Compound; Space group; Method; Result
Ag2Ga2S3Se; C2, No. 5; r2SCAN+rVV10; "shallow-donor binding energy in the hydrogenic effective-mass approximation 26.2 meV; donor Bohr radius 29.3 Å; static relative permittivity εr screening a point charge 9.4"
H2IPr; R-3m, No. 166; the study of doping limits (r2SCAN+rVV10, against HSE06's band edges); "n-type doping limit (E_CBM − EF) -0.23 eV; p-type Fermi level limit above Ev 0.84 eV; lesser of the p-type doping limit above EV and the n-type doping limit below EC -0.23 eV"